## ilmenite-type SnCdO3, P atom occupying a Cd lattice site, 1/8 substitution
DFT-HSE06 results
remark: doubtful: it includes the strain energy of another functional's geometry
substitutional energy: 1.85 eV